At the binary-encounter-Bethe (BEB) theory on Hartree-Fock orbitals with an ωB97M-V threshold level, gaseous NOI (name: iodooxonitrogen) (remark: not checked against measurements) shows a kiz (Maxwellian, Te = 2 eV) of 4.3e-16 m³/s, a kiz (Maxwellian, Te = 3 eV) of 3e-15 m³/s, a kiz (Maxwellian, Te = 5 eV) of 1.6e-14 m³/s and a kiz (Maxwellian, Te = 10 eV) of 6.8e-14 m³/s. According to binary-encounter-Bethe (BEB) theory on Hartree-Fock orbitals with an ωB97M-V threshold, gaseous NCl2Br (name: bromodichloroamine) (remark: not checked against measurements) has a kiz (Maxwellian, Te = 2 eV) of 2.3e-16 m³/s, a kiz (Maxwellian, Te = 3 eV) of 2.1e-15 m³/s, a kiz (Maxwellian, Te = 5 eV) of 1.5e-14 m³/s and a kiz (Maxwellian, Te = 10 eV) of 7.9e-14 m³/s. According to binary-encounter-Bethe (BEB) theory on Hartree-Fock orbitals with an ωB97M-V threshold, gaseous TeEtF (name: ethylfluorotellurium) (remark: not checked against measurements) has a kiz (Maxwellian, Te = 2 eV) of 5.6e-16 m³/s, a kiz (Maxwellian, Te = 3 eV) of 3.4e-15 m³/s, a kiz (Maxwellian, Te = 5 eV) of 1.8e-14 m³/s and a kiz (Maxwellian, Te = 10 eV) of 8.1e-14 m³/s. At the binary-encounter-Bethe (BEB) theory on Hartree-Fock orbitals with an ωB97M-V threshold level, gaseous SiH2(NCMe) (name: (acetonitrile)dihydridosilicon) (remark: not checked against measurements) shows a kiz (Maxwellian, Te = 2 eV) of 1.3e-15 m³/s, a kiz (Maxwellian, Te = 3 eV) of 6.2e-15 m³/s, a kiz (Maxwellian, Te = 5 eV) of 2.6e-14 m³/s and a kiz (Maxwellian, Te = 10 eV) of 9.8e-14 m³/s. At the binary-encounter-Bethe (BEB) theory on Hartree-Fock orbitals with an ωB97M-V threshold level, gaseous Ru(OH)3 (name: trihydroxoruthenium) (remark: not checked against measurements; Hartree-Fock's electronic state may differ from DFT's) shows a kiz (Maxwellian, Te = 2 eV) of 1.5e-16 m³/s, a kiz (Maxwellian, Te = 3 eV) of 1.3e-15 m³/s, a kiz (Maxwellian, Te = 5 eV) of 9.6e-15 m³/s and a kiz (Maxwellian, Te = 10 eV) of 5.6e-14 m³/s. At the binary-encounter-Bethe (BEB) theory on Hartree-Fock orbitals with an ωB97M-V threshold level, gaseous AcOtBu (name: tert-butyl acetate) (remark: not checked against measurements) shows a kiz (Maxwellian, Te = 2 eV) of 1.8e-16 m³/s, a kiz (Maxwellian, Te = 3 eV) of 1.8e-15 m³/s, a kiz (Maxwellian, Te = 5 eV) of 1.5e-14 m³/s and a kiz (Maxwellian, Te = 10 eV) of 9.6e-14 m³/s. According to binary-encounter-Bethe (BEB) theory on Hartree-Fock orbitals with an ωB97M-V threshold, gaseous SiOI (name: iodooxosilicon) (remark: not checked against measurements) has a kiz (Maxwellian, Te = 2 eV) of 2.7e-16 m³/s, a kiz (Maxwellian, Te = 3 eV) of 2.2e-15 m³/s, a kiz (Maxwellian, Te = 5 eV) of 1.4e-14 m³/s and a kiz (Maxwellian, Te = 10 eV) of 6.9e-14 m³/s. According to binary-encounter-Bethe (BEB) theory on Hartree-Fock orbitals with an ωB97M-V threshold, gaseous MoFCl (name: chlorofluoromolybdenum) (remark: not checked against measurements; Hartree-Fock's electronic state may differ from DFT's) has a kiz (Maxwellian, Te = 2 eV) of 2.2e-16 m³/s, a kiz (Maxwellian, Te = 3 eV) of 1.8e-15 m³/s, a kiz (Maxwellian, Te = 5 eV) of 1.2e-14 m³/s and a kiz (Maxwellian, Te = 10 eV) of 6e-14 m³/s.